Calculated properties

DFT-r2SCAN gives O-site C neighboring Hf-site Si in polar orthorhombic HfO2 in #29 (charge +2, at a 4-fold site of O, C1 symmetry, local vibrational mode: the 3rd highest of 3, shared by the defect's C and Si) (remark: its lab check passed, but had no case like this; the structure may be metastable in r2SCAN) a harmonic wavenumber of 841 cm-1, a harmonic wavenumber (96-site cell, one k-point) of 844 cm-1, a harmonic wavenumber (¹³C in place of ¹²C at the defect's C) of 830 cm-1, a harmonic wavenumber (³⁰Si in place of ²⁸Si at the defect's Si) of 838 cm-1 and a harmonic wavenumber (¹⁸O in place of ¹⁶O at an O 1.46 Å from the defect's C) of 831 cm-1. DFT-HSE06 predicts that Al on Ge's site next to F on O's site in α-quartz GeO2 in P3121 (charge -1, spin 1/2, about C1 symmetry, nucleus: Ge with 3 O at 1.79 Å, with the most spin) (remark: this charge is never the stable one; the isotropic part lacks core polarization) has a principal ⁷³Ge hyperfine value (smallest in size) of -844 MHz, a principal ⁷³Ge hyperfine value (middle in size) of -845 MHz and a principal ⁷³Ge hyperfine value (largest in size) of -896 MHz. DFT-r2SCAN gives an O atom (bonded to 1 In, 1 Ga and 2 Zn; 3.16 Å from the defect) at interstitial H (charge +1; as a hydroxyl; nearest metals Ga at 2.7 Å, Ga at 2.7 Å, In at 2.8 Å, In at 2.8 Å and In at 3.0 Å) in a-InGaZnO (In:Ga:Zn = 4:1:1) (remark: not checked against measurements; a learned potential made the glass; without the cell's charged background, about 0.2 eV higher per unit of positive charge; with the core hole its sign may differ) an initial-state O 1s binding-energy shift (relative to its element's mean in the defect-free film) of -0.15 eV and an initial-state O 1s binding-energy shift (relative to the same atom without the defect) of -0.07 eV. DFT-HSE06 gives Zr-site Sr neighboring a F interstitial in monoclinic O2Zr in #14 (most stable geometry for each charge state) (remark: it may have changed its form; not checked against measurements) a change in formation energy at -2% biaxial strain in the (001) plane (charge -3, Fermi level at the valence band top) of 636 meV. DFT-r2SCAN gives Sn on W's site in WN in Pm-3m a Bader charge of Sn of 1.56 e, a magnetic moment of Sn of 0 μB, a relaxation volume of 3.8 Å³ and a shortest Sn-N distance of 2.14 Å. B2GP-PLYP-D3(BJ)//ωB97X-D3(BJ) predicts that the gas-phase dissociative ionization e⁻ + InCl2(hfac) → InCl(hfac)⁺ + Cl + 2 e⁻ (hfac: hexafluoroacetylacetonato) (remark: not checked against measurements) has a thermochemical threshold energy at 0 K of 11.53 eV. harmonic transition-state theory on optB88-vdW//rev-vdW-DF2 gives the reaction N2O* → N2* + O* on Ru(0001) precovered with 9.8 CO per nm² (1.02 nm² cell) (remark: the same calculation in rev-vdW-DF2 missed its lab check on clean surfaces' barriers) a log10 of the forward rate constant in s⁻¹ (200 °C) of 8.0, a log10 of the forward rate constant in s⁻¹ (300 °C) of 8.8, a log10 of the forward rate constant in s⁻¹ (400 °C) of 9.3, a log10 of the backward rate constant in s⁻¹ (300 °C, per site at unit coverages) of -15.6 and a log10 of the reaction probability per collision from the gas (300 °C, if the layer doesn't block it) of -0.2. HSE06 on r2SCAN geometries gives an O atom (bonded to 1 In, 1 Ga and 1 Zn; 3.67 Å from the defect) at an O vacancy with one H 2.3 Å away (charge -1; as H on metal; the missing O was bonded to 2 In and 1 Ga; the metals nearest to the vacant site are Ga at 1.4 Å, In at 1.8 Å, In at 2.2 Å, Ga at 3.3 Å and Zn at 3.5 Å) in non-crystalline InGaZnO4 formed by cooling at 3 kelvin per picosecond (remark: such values missed their lab check; a learned potential made the glass; metals trap two of the electrons, and in HSE06 such forms are almost never as stable as charge +1) a quadrupole coupling C_Q of ¹⁷O of 5.82 MHz.